First-principles data

Q: What does r²SCAN + spin-orbit coupling give for Rb3PbF7 in Cm?
A: The VB spin splitting is 0.00 meV and the conduction-electron spin splitting is 0.00 meV.

Q: What does r²SCAN + spin-orbit coupling give for BaGa4Sb2O12 in I4/m?
A: The VB spin splitting is 0.00 meV, the valence-band spin-splitting constant is 0.00 eV Å, the conduction-electron spin splitting is 0.00 meV and the conduction-band spin-splitting constant α is 0.00 eV Å.

Task: estimate the r²SCAN + spin-orbit coupling result for KBiP2S6 in P21.
Answer: VB spin splitting 3 meV, valence-band spin-splitting constant 0.08 eV Å and conduction-electron spin splitting 130 meV

Task: estimate the r²SCAN + spin-orbit coupling result for SrCa$_2$PdO$_5$ in Immm.
Answer: VB spin splitting 0.00 meV, valence-band spin-splitting constant 0.00 eV Å, conduction-electron spin splitting 0.00 meV and conduction-band spin-splitting constant α 0.00 eV Å